LAK on r2SCAN geometries gives a Zn atom (bonded to 4 O; 2.47 Å from the defect) at interstitial H (charge +1; as a hydroxyl; nearest metals Zn at 2.5 Å, Zn at 2.5 Å, In at 2.6 Å, Zn at 2.9 Å and Zn at 2.9 Å) in a-In-Zn-O (cation ratio In:Zn = 1:1) (remark: such values missed their lab check; a learned potential made the glass) a ⁶⁷Zn quadrupolar coupling constant C_Q of -25.9 MHz.

r²SCAN predicts that an In atom (neighbours O at 2.05, 2.12, 2.18, 2.19 and 2.22 Å; nearest metal Zn at 3.06 Å; 4.6 Å from the defect) at an O vacancy with one H 2.5 Å away (charge 0; as H on metal; the missing O was bonded to 3 In; the metals nearest to the vacant site are In at 2.1 Å, In at 2.1 Å, In at 2.2 Å, Zn at 2.9 Å and Ga at 3.5 Å) in a-InGaZnO4 cooled at a rate of 3 × 10¹² K/s (remark: a learned potential made the glass; it may ionize in a larger cell; this form is never the stable one in HSE06) has a s-like net spin within the atom's PAW radius of 0.006 electrons, a p contribution to the atom's net spin in its projector augmented-wave (PAW) sphere of 0.004 electrons and a d spin density integrated over the atom's PAW sphere of 0.001 electrons.

rev-vdW-DF2 predicts that an ordered monolayer of the thiol C11H25NS (R-SH → RS* + H*, R = 11-aminoundecyl, H* on a surface anion) on adsorbate-free monoclinic HfO2(001) surface (3.79 molecules per nm², 1 per cell) has a number of gauche defects in the chains of 0 per cell, an average number of molecule–surface bonds of 2 per molecule and an average adsorbate–substrate bond length d(S–Hf) of 2.79 Å.

r2SCAN on HSE06 geometries predicts that a Cl-for-O substitution in cubic Y2O3 in Ia-3 (charge -1, spin 1, about C1 symmetry, nucleus: Y with 5 O at 2.17 to 2.38 Å and 1 Cl at 2.64 Å, 3.96 Å from the atom with the most spin) (remark: hardly checked against measurements for such a metal; the orbital term is left out, and may be large; the isotropic part lacks core polarization) has an isotropic part of the ⁸⁹Y hyperfine tensor of -34.4 MHz and an anisotropic ⁸⁹Y hyperfine parameter b (A∥ = a + 2b) of -1.90 MHz.

HSE06 predicts that an Al vacancy near the interface of pseudomorphic Al0.5Ga0.5N on GaN(0001) (1.6 Å into the Al0.5Ga0.5N from interface 1, the Ga face, (0001), of GaN against Al0.5Ga0.5N, at a site bonded to 4 N) (remark: one site in one model) has a spin-only total magnetic moment of the supercell, charge state -3 of 0.00 Bohr magnetons and a shortest N···N separation across the vacancy, charge state -3 of 3.53 Å.

HSE06 ΔSCF on r2SCAN geometries gives the nearest metal to an H on metal at an O vacancy holding one H (charge +1) in amorphous 2:1:3 indium-gallium-zinc oxide (remark: not checked against measurements; a learned potential made the glass; without the cell's charged background, about 0.2 eV higher per unit of positive charge; some sites include a lasting rearrangement of the glass) a mean In 3d core-level binding-energy shift over 7 In sites (relative to the In mean in the defect-free film) of 0.19 eV, an In 3d XPS binding-energy shift from the element's average in the defect-free film (lowest of 7 sites occupied by In) of -0.25 eV, an In 3d BE shift vs. the defect-free film's In mean (highest of 7 sites occupied by In) of 0.58 eV, an In 3d XPS binding energy shift from the indium average of the defect-free film, mean of the 4 sites coordinated to 4 O and 1 H of 0.30 eV, an In 3d XPS binding energy shift from the indium average of the defect-free film, mean of the 3 sites coordinated to 5 O and 1 H of 0.05 eV and a mean Zn 2p core-level binding-energy shift over 10 Zn sites (relative to the Zn mean in the defect-free film) of 0.32 eV.

transition-state theory on r2SCAN+rVV10 gives the reaction H2(g) + C2H5* → H* + C2H6(g) (exchange with a surface group; the molecule's H atom bonds to the surface group's C atom, and the rest of the molecule stays on the surface) at a surface Ga atom on otherwise adsorbate-free GaN(10-10) surface (a neighbouring N bears H, 1.32 nm² cell) (remark: not checked against measurements) a log10 of the rate in s⁻¹ per unoccupied site for gas-phase reactant at 1 Torr crossing the barrier at 700 °C of -1.9, a log10 of the rate in s⁻¹ per unoccupied site for gas-phase reactant at 1 Torr crossing the barrier at 900 °C of -0.9 and a log10 of the rate in s⁻¹ per unoccupied site for gas-phase reactant at 1 Torr crossing the barrier at 1100 °C of -0.3.

LAK on r2SCAN geometries gives an In atom (bonded to 6 O; 2.67 Å from the defect) at interstitial H (charge +1; as a hydroxyl; nearest metals Zn at 2.4 Å, Ga at 2.6 Å, In at 2.7 Å, Ga at 2.9 Å and Ga at 3.3 Å) in amorphous 1:4:1 indium-gallium-zinc oxide (remark: such values missed their lab check, which had only other elements; a learned potential made the glass) a C_Q(¹¹⁵In) of -65 MHz.